First-principles data

a HgBi2(01-11) slab in P-3m1 was studied in r2SCAN+rVV10, where its work function φ equals 4.11 eV.